HSE03 gives the (11-20) surface of NiGeO3 (R-3) (9.9 Å film) a magnetic moment per atom of 0.40 μB/atom.
GGA-PBEsol gives the (100) surface plane of HoAsO4 (holmium arsenate) (I4_1/amd) (10.6 Å film) an average distance from each atom to its closest neighbor of 1.793 angstrom, an extent of the slab's atomic coordinates along the surface normal of 9.601 angstrom and a shortest interatomic distance d_min of 1.673 angstrom.
HSE gives Zr at the Ba position in Ba2SrInO (P4/mmm) (1 in 12) a mean density of states in a window of roughly ±0.4 eV centred on EF of 0.465 states/eV per atom.
r²SCAN gives the (100) surface of Ba2CdAsBi (Cmc21) (4.7 Å film) an ionization potential (IP) of 2.45 eV.